With r²SCAN, we obtain for K$_{2}$CeO$_{3}$ [No. 12] a cell volume per atom of 17.5 A^3/atom.
With HSE06+D3, we obtain for SbAsSe$_{3}$ [No. 62] a calculated E$_{g}$ of 0.86 eV.
With the study of doping limits (r²SCAN, against HSE06's band edges), we obtain for ordered In$_{0.75}$Ga$_{0.25}$N [No. 186] an n-type dopability limit below the conduction-band minimum (CBM) of -2.53 eV and a p-type doping limit above the VBM of 0.23 eV.
With r²SCAN+rVV10, we obtain for the (110) Be$_{2}$GeTe$_{4}$ surface [No. 112] a specific surface energy of 0.55 J/m^2.
With r²SCAN+U, we obtain for Ho$_{2}$Ti$_{2}$O$_{7}$ [No. 227] a volumetric mass density of 7.01 g/cm3 and a formation energy ΔE$_{cp}$ relative to the most competing phases of 6 meV per atom. Measurements on Ho2Ti2O7 (Fd-3m) find a density of 6940 kg/m³, or 6.94 g/cm³.
Calculations on RbCd$_{2}$AlTe$_{4}$ [No. 121] with r²SCAN+rVV10 yield a magnetic moment per atom of 0.00 μ_B/atom.
Calculations on the H interstitial in BePo [No. 186] with the study of a defect (r²SCAN, against HSE06's band edges) yield a defect formation enthalpy at mid-gap E$_{F}$ under the growth conditions most favourable to the defect of 1.12 eV.
With r²SCAN, we obtain for Ca$_{5}$In$_{2}$O$_{6}$ [No. 166] a volumetric mass density of 4.36 g/cm3, a formation energy ΔE$_{cp}$ relative to the most competing phases of 72 meV per atom and an E$_{coh}$ per atom of 5.13 eV per atom.
Calculations on CuInHfS$_{3}$ [No. 63] with r²SCAN yield a volumetric mass density of 5.98 g/cm3, a formation energy ΔE$_{cp}$ relative to the most competing phases of 41 meV per atom and an E$_{coh}$ per atom of 4.68 eV per atom.
Calculations on BaSrCaH4Cl2 [P4/nmm] with r²SCAN yield a formation energy from the elements of -1.41 eV per atom.
Calculations on CsAsS3 [C2/m] with r²SCAN+rVV10 yield a cell volume per atom of 30.9 A^3/atom.
With r²SCAN, we obtain for the (01$\bar{1}$8) SrTa$_{2}$N$_{2}$ surface [No. 166] a specific surface energy of 1.21 J/m^2.